DFT results

When Be2KBO3F2 (R32, no. 155) (initial space group R32) is calculated with rSCAN (remark: doubtful: it includes the strain energy of another functional's geometry), the E_form is -3.09 eV/atom.
We ran SevenNet-l3i5 (machine-learned potential) on In4Bi3Sb (P-43m) and found that its E_form is -0.01 eV/atom.
As measured, HfN (Fm-3m) has a formation enthalpy of -88.24 kcal/mol (cubic). We ran DFT (PBEsol) on rock-salt HfN and found that its E_form is -1.95 eV/atom.
When Zr3C2N (P63/mcm, no. 193) is calculated with DFT (PBEsol), the E_form is -1.15 eV/atom.
We ran DFT-LDA on AlAgNF (P3m1, no. 156) (remark: doubtful: it includes the strain energy of another functional's geometry) and found that its E_form is -0.44 eV/atom.
When Mo2Ti2SeTe7 (P3m1, no. 156) is calculated with rev-vdW-DF2, the E_form is -0.48 eV/atom.
When AlBiO3 (R32, no. 155) is calculated with DFT (PBE) (remark: doubtful: it includes the strain energy of another functional's geometry), the E_form is -1.83 eV/atom.
When Ni2IrPtSi4 (Pm, no. 6) is calculated with DFT (PBEsol) (remark: doubtful: it includes the strain energy of another functional's geometry), the E_form is -0.66 eV/atom.
When Hf2Ta3MoC6 (Cm) is calculated with MACE-MPA-0 (machine-learned potential), the E_form is -0.69 eV/atom.
We ran PBE+D3 on Ga3P2As (P3m1, no. 156) and found that its E_form is -0.44 eV/atom.
We ran TPSS on MoAl5 (P6322) (remark: doubtful: it includes the strain energy of another functional's geometry) and found that its E_form is -0.25 eV/atom.
We ran DFT-LDA on GaBiO2Te (I4mm, no. 107) and found that its E_form is -1.04 eV/atom.
We ran DFT (r2SCAN) on Ta5NbN6 (Cm) and found that its E_form is -1.37 eV/atom.
When ordered In0.5Ga0.5Se (R3m, no. 160) is calculated with rVV10 (remark: doubtful: it includes the strain energy of another functional's geometry), the E_form is -0.50 eV/atom.
When NbScSr2O6 (I4/mmm, no. 139) is calculated with SevenNet-l3i5+D3(BJ) (machine-learned potential), the E_form is -3.14 eV/atom.
We ran r2SCAN+rVV10 on AsTaO4 (Cmcm, no. 63) (remark: doubtful: it includes the strain energy of another functional's geometry) and found that its E_form is -2.24 eV/atom.
We ran SevenNet-0 (machine-learned potential) on Cu3NiPt2 (Cm, no. 8) and found that its E_form is -0.10 eV/atom.
We ran DFT (PBEsol) on TaYS4 (P-4m2, no. 115) and found that its E_form is -1.16 eV/atom.
In the lab, Li2HN (cubic) shows a formation enthalpy of -221 kJ/mol (298 K). When Li2HN (R3m, no. 160) is calculated with PET-MAD-S 1.6 (machine-learned potential), the E_form is -0.50 eV/atom.
When SnInAg2 (P3m1, no. 156) is calculated with DFT (PBEsol), the E_form is 0.07 eV/atom.
We ran DFT (PBE) on NbFeCaBaO6 (F-43m, no. 216) (remark: not the ground state; doubtful) and found that its E_form is -2.45 eV/atom.
When ZnCuO2 (P21/m, no. 11) is calculated with DFT-LDA (remark: doubtful: it includes the strain energy of another functional's geometry), the E_form is -1.21 eV/atom.
When Zn2Fe6CSe (P4/mmm, no. 123) is calculated with DFT (PBEsol), the E_form is 0.47 eV/atom.
When PtNbS2Se2 (P-6m2, no. 187) is calculated with r2SCAN+rVV10 (remark: doubtful: it includes the strain energy of another functional's geometry), the E_form is -0.59 eV/atom.
When ordered HfS1.75Se0.25 (R3m, no. 160) is calculated with DFT (r2SCAN), the E_form is -1.79 eV/atom.
Measurements on YSi (Cmcm) find a formation enthalpy of -135 kJ/mol (298 K). When CrB-type YSi is calculated with DFT (r2SCAN) (remark: doubtful: it includes the strain energy of another functional's geometry), the E_form is -0.92 eV/atom.
When Pb6Hg2S3Se5 (Pm) is calculated with DFT (PBEsol), the E_form is -0.42 eV/atom.
When VZr2N3 (Immm, no. 71) is calculated with TPSS (remark: doubtful: it includes the strain energy of another functional's geometry), the E_form is -1.52 eV/atom.
We ran MACE-MPA-0 (machine-learned potential) on InY2N3 (P-3m1, no. 164) and found that its E_form is -1.06 eV/atom.
We ran DFT (r2SCAN) on V3Cu2S6Te (P-62m, no. 189) and found that its E_form is -0.79 eV/atom.
We ran DFT-LDA on In2Cu3Ni3 (R-3m, no. 166) (remark: doubtful: it includes the strain energy of another functional's geometry) and found that its E_form is 0.02 eV/atom.
We ran DFT (r2SCAN) on Hf2YKO6 (Amm2, no. 38) and found that its E_form is -3.57 eV/atom.